A neutral Sc vacancy (site 2 of 2) in ScAuOSe (P21) (32-atom cell) was studied in PBEsol (remark: doubtful), where its total spin magnetic moment of the cell equals 0.330 μB and its maximum spin magnetic moment on a single atom equals 0.071 μB.